Simulation summary

Sr2CuGaO3S [P4/nmm]
functional: r2SCAN+SOC
VB spin splitting: 0.00 meV
valence-band spin-splitting strength αv: 0.00 eV Å
conduction-band spin splitting Δc: 0.00 meV
conduction-band spin-splitting constant α: 0.00 eV Å

W3MoTe4Se4 [P-6m2]
functional: r2SCAN+SOC
VB spin splitting: 430 meV
conduction-band spin splitting Δc: 18 meV

KInBr3 [P-3]
functional: r2SCAN+SOC
VB spin splitting: 0.00 meV
valence-band spin-splitting strength αv: 0.00 eV Å
conduction-band spin splitting Δc: 0.00 meV
conduction-band spin-splitting constant α: 0.00 eV Å

C13H12ClNO [P-1]
functional: r2SCAN+SOC
VB spin splitting: 0.00 meV
valence-band spin-splitting strength αv: 0.00 eV Å
conduction-band spin splitting Δc: 0.00 meV
conduction-band spin-splitting constant α: 0.00 eV Å